DFT results

A (10-10) film of Ru (about 12 Å thick, with Fe for the outermost Ru) was studied in DFT-PBEsol, where its calculated bandgap equals 0.00 eV. As measured, bulk GeO2 (rutile, P42/mnm) has a band gap of 4.68 eV. Within PBE0@PBE, the (001) surface of rutile GeO2 [P42/mnm] (4.3 Å film) is found to have a calculated bandgap of 2.89 eV. A (11-20)-oriented film of B2NP (with a thickness of about 7 Å, orientation given in the ordered crystal's own axes) was studied in HSE06@PBE, where its calculated bandgap equals 0.98 eV. rhombohedral Li2SbNbO6 [R3] was studied in DFT-PBEsol, where its calculated bandgap equals 2.46 eV. rhombohedral ordered Sc0.75In0.25N [R-3m] was studied in DFT-PBEsol, where its calculated bandgap equals 0.60 eV. Experiment gives bulk CdS (P63mc) a band gap of 2.5 eV (298 K). The (10-10) surface of greenockite (cadmium sulphide) (3.6-Å-thick slab) was studied in PBE0@PBE, where its calculated bandgap equals 3.65 eV. As measured, bulk AlN (wurtzite, P63mc) has a band gap of 6.2 eV (300 K, direct). Within HSE06@PBE, the (11-20) surface of aluminum nitride (AlN) (7.8-Å-thick slab) is found to have a calculated bandgap of 3.95 eV. trigonal CdSnMoO6 [P312] was studied in HSE06@PBE, where its calculated bandgap equals 3.53 eV. Within DFT-PBE, Cd2SiO4 [Pbam] is found to have a calculated bandgap of 0.89 eV. Measurements on bulk Cu2S (chalcocite, P21/c) find a band gap of 1.2 eV (direct). The (001) surface of Cu2S [P43212] (13.0 Å film) was studied in hybrid DFT (HSE06), where its calculated bandgap equals 2.08 eV. The (100) surface of orthorhombic CaHgF4 [Cmmm] (10.9-Å-thick slab) was studied in DFT-PBEsol (remark: doubtful), where its calculated bandgap equals 1.87 eV. WMoSb2 [P-6m2] was studied in DFT-PBE, where its calculated bandgap equals 0.00 eV.